Calculated properties

Formula  Symmetry  Functional  Energy relative to the Imm2 structure [meV/atom]
MgZn2O3  Immm, no. 71  rigid-ion Morse (force field)  -102.8